Computed values

alpha-SnO, nanosheet, 2-layer-thick film; LDA; cleaving energy 0.49 J/m2